Simulation summary

With r²SCAN+D3(BJ), we obtain for ZrHf2Se4Te2 [P3m1] (on the lattice of ZrPt2Se4Te2) (remark: without LO-TO splitting) a maximum zone-center phonon frequency (no LO-TO splitting) of 256 cm-1.
Calculations on Mg2Pd3In [R-3m] with MACE-MPA-0 (machine-learned potential) yield a heat of formation of -0.5 eV atom⁻¹.
With CHGNet 0.3.0 (machine-learned potential), we obtain for MnCuF6 [R-3] (remark: not the ground state; without LO-TO splitting) a maximum zone-center phonon frequency (no LO-TO splitting) of 497 cm-1.
Calculations on Li2RaGeSe4 [I-42m] (+1.6% biaxial strain in the (001) plane) with r2SCAN yield a lowest optical phonon frequency at Γ (imaginary shown as negative) of 56.30 cm-1.
With HSE06, we obtain for Hf3TiCN3 [Pmmm] (remark: doubtful: it includes the strain energy of another functional's geometry) a heat of formation of -1.7 eV atom⁻¹.
With WC, we obtain for HfNb3CN3 [P3m1] (on the lattice of HfZr3CN3) a DOS near EF (about ±0.2 eV) of 0.387 states/eV per atom.
Calculations on Mo (molybdenum) [Im-3m] with PBEsol yield a ρ(300 K) of 5 μΩ·cm. Measurements on it find a resistivity of 5 μΩ cm.
Calculations on CdHg2Zn2S5 [R3m] with PBEsol yield a hole eff. mass (directional harmonic avg.) of 0.173 m₀.
With GAM, we obtain for AlAs (aluminum arsenide) [Pa-3] a lowest optical phonon frequency at Γ (imaginary shown as negative) of 90.06 cm-1.
Calculations on YSc3S6 [Cm] with r²SCAN+D3(BJ) yield an atomic volume of 22 A^3/atom.
With HSE06, we obtain for Cu2NiSiO4 [P2/m] (+1.6% uniaxial strain along [001], other dimensions held) a largest atomic spin magnetic moment of 1.713 μ_B, an E_strain of 3.891 meV per atom and an axial stress under uniaxial loading (tensile positive) of 7.586 GPa.
With r2SCAN, we obtain for Pt3CdO6 [Cmmm] a calculated band gap Eg of 0.4 eV.
With PBEsol, we obtain for alpha-calcium (+1.5% uniaxial strain along [111]) a basal-plane resistivity due to electron-phonon scattering at 300 K of 10.29 μΩ·cm, a phonon-limited electrical resistivity ρc at 300 K of 9.842 μΩ·cm, a λep of 0.154 and an electron mean free path λ (300 K) of 14.49 nm. In the lab, unstrained Ca (Fm-3m) shows a resistivity of 3.43 μΩ cm (293 K) and a resistivity of 3.6 μΩ cm (273 K).
With DD-RSH-CAM, we obtain for LiAgAl2Se4 [I-42m] a calculated band gap Eg of 3.1 eV.
Calculations on NaGeNO [Pmmn] with RPA@r²SCAN yield a heat of formation of -0.9 eV atom⁻¹.
Calculations on CsCdClBr2 [P2_1/m] with PBEsol (remark: doubtful) yield a hole eff. mass (directional harmonic avg.) of 3.951 m₀.